Simulation summary

AuSn3 (space group P4/mmm), (110) surface, 4.2 Å film by DFT (PBEsol) -> work function φ 4.68 eV
SnZnSSe (space group R3m), neutral Se-on-S antisite, 28-atom cell by rev-vdW-DF2 -> theoretical largest gap near EF 0.776 eV, theoretical energy separation between the highest filled and lowest empty states 0.776 eV
Cu3Zn2 (space group Immm, orthorhombic), (001) surface, 6.7 Å film by PET-OMat-S (machine-learned potential) -> surface energy per unit area 1.57 J/m²
WSSe (space group P-3m1, trigonal), two-dimensional (2D) nanosheet, 3 layers by DFT (PBEsol) (remark: doubtful) -> ionisation energy 5.08 eV
LiRhB2 (space group P-6m2, hexagonal), C_B, 1 in 12 by DFT (PBE) (remark: doubtful: it includes the strain energy of another functional's geometry) -> substitution energy E_sub 0.77 eV
lead(IV) fluoride (space group I4/mmm, tetragonal), neutral V_F (1-fold site), 25-atom cell by r2SCAN+rVV10 -> total spin moment per cell 1 μ_B, max. atomic spin moment ms 0.266 μ_B
CaLaAlO4 (space group I4mm, tetragonal), (100) surface, 5.6 Å film by vdW-DF-C09 -> theoretical direct band gap 2.206 eV
SnSSe (space group P6_3mc, hexagonal), two-dimensional (2D) nanosheet, 4 layers by DFT (LDA) (remark: doubtful) -> ionisation energy 6.49 eV